DFT results

[DFT (r2SCAN)] MoO₆W (Pnma): density = 5.40 g/cm³, energy above competing phases = 92 meV/atom, cohesive energy = 5.93 eV/atom
[r2SCAN+rVV10] BaMgPt (P4/nmm): density = 7.46 g/cm³, energy above competing phases = -33 meV/atom, cohesive energy = 4.11 eV/atom, states at Fermi level = 0.27 per eV per atom
[DFT (r2SCAN)] Ga₃Pd₅ (Pbam): density = 10.57 g/cm³, energy above competing phases = 13 meV/atom, cohesive energy = 4.26 eV/atom, states at Fermi level = 0.39 per eV per atom
[DFT (r2SCAN)] high-temperature tetragonal niobyl phosphate: density = 3.98 g/cm³, energy above competing phases = 30 meV/atom, cohesive energy = 6.10 eV/atom
[DFT (r2SCAN)] Li₄S₃SiTe (Pnma): density = 2.56 g/cm³, energy above competing phases = 33 meV/atom, cohesive energy = 3.64 eV/atom
[r2SCAN+rVV10] CsInZr2O6 (P-31m): density = 4.50 g/cm³, energy above competing phases = 127 meV/atom, cohesive energy = 6.13 eV/atom
[DFT (r2SCAN)] Al₄HeTi₄ (I4/mmm): density = 3.72 g/cm³, cohesive energy = 3.63 eV/atom, states at Fermi level = 0.531 per eV per atom
[r2SCAN+D4] 1T-ZrTe2 (P-3m1): density = 6.08 g/cm³, states at Fermi level = 0.17 per eV per atom; vs lab value: density 6.38 g/cm³